{"formula": "GaNi2Zr2", "sg": "#71", "xc": "r2SCAN", "field gradient Vzz (Zr) [×10²¹ V/m²]": -0.69, "field gradient's asymmetry (Zr)": 0.95, "quadrupole coupling size (Zr) [MHz]": 2.93, "highest NQR line (Zr) [MHz]": 0.783, "field gradient Vzz (Ni) [×10²¹ V/m²]": -3.51, "field gradient's asymmetry (Ni)": 0.69}
{"formula": "Sr3Pd7In2", "sg": "R-3m", "xc": "r2SCAN", "field gradient Vzz (In) [×10²¹ V/m²]": -14.7, "field gradient's asymmetry (In)": 0.00, "quadrupole coupling size (In) [MHz]": 274, "highest NQR line (In) [MHz]": 45.6}
{"formula": "TiP2", "sg": "I4/mcm", "xc": "r2SCAN", "field gradient Vzz (Ti) [×10²¹ V/m²]": 0.10, "field gradient's asymmetry (Ti)": 0.00, "quadrupole coupling size (Ti) [MHz]": 0.623, "highest NQR line (Ti) [MHz]": 0.134, "field gradient Vzz (P) [×10²¹ V/m²]": 4.73, "field gradient's asymmetry (P)": 0.75}
{"formula": "AgGdBaSe3", "sg": "#63", "xc": "r2SCAN+rVV10", "field gradient Vzz (Ag) [×10²¹ V/m²]": -2.25, "field gradient's asymmetry (Ag)": 1, "field gradient Vzz (Ba) [×10²¹ V/m²]": -1.07, "field gradient's asymmetry (Ba)": 0.37, "quadrupole coupling size (Ba) [MHz]": 6.12, "highest NQR line (Ba) [MHz]": 3.13}
{"formula": "Ni4MgSr", "sg": "#216", "xc": "r2SCAN", "field gradient Vzz (Sr) [×10²¹ V/m²]": 0.00, "field gradient Vzz (Mg) [×10²¹ V/m²]": 0.00, "field gradient Vzz (Ni) [×10²¹ V/m²]": -1.34, "field gradient's asymmetry (Ni)": 0.00, "quadrupole coupling size (Ni) [MHz]": 5.26, "highest NQR line (Ni) [MHz]": 2.63}
{"formula": "ScTaPd14", "sg": "P4/mmm", "xc": "r2SCAN", "field gradient Vzz (Sc) [×10²¹ V/m²]": -0.40, "field gradient's asymmetry (Sc)": 0.00, "quadrupole coupling size (Sc) [MHz]": 2.13, "highest NQR line (Sc) [MHz]": 0.455, "field gradient Vzz (Ta) [×10²¹ V/m²]": -6.12, "field gradient's asymmetry (Ta)": 0.00}
{"formula": "In3Zn4AgSr2", "sg": "#115", "xc": "r2SCAN", "field gradient Vzz (Sr) [×10²¹ V/m²]": 1.57, "field gradient's asymmetry (Sr)": 0.22, "quadrupole coupling size (Sr) [MHz]": 11.6, "highest NQR line (Sr) [MHz]": 1.93, "field gradient Vzz (Ag) [×10²¹ V/m²]": 5.58, "field gradient's asymmetry (Ag)": 0.00}
{"formula": "In2TlZr3", "sg": "#123", "xc": "r2SCAN", "field gradient Vzz (Tl) [×10²¹ V/m²]": -37.9, "field gradient's asymmetry (Tl)": 0.00, "field gradient Vzz (In) [×10²¹ V/m²]": -14.7, "field gradient's asymmetry (In)": 0.00, "quadrupole coupling size (In) [MHz]": 274, "highest NQR line (In) [MHz]": 45.7}